r2SCAN+rVV10 run on TlCdCl3 (Pm-3m) finished: formation energy = -1.32 eV/atom
r2SCAN+rVV10 run on ditellurium chloride (Te₂Cl) (C2/m) finished: density = 5.06 g/cc, atomisation energy per atom = 2.42 eV/atom; vs experimental value: Te2Cl (Pnma): density = 5.08 g/cm³ (single crystal, X-ray density, X-ray diffraction)